Computed values

Crystal & Case & Method & Surface energy γ [J m-2] \\
\hline
MnP-type RhSb & (011)-oriented surface & r2SCAN & 0.86 \\